Computed values

crystal	symmetry	case	theory	computed energy band gap [eV]
YZrTiNi9	R3m	-1% biaxial strain in the (0001) plane	HISS	0.00